Simulation summary

compound; symmetry; system; method; remark; specific surface energy [J/m^2]
Al2NP; #156; (11-20) slab, 5.2 Å film; vdW-DF-C09; doubtful: it includes the strain energy of another functional's geometry; 1.05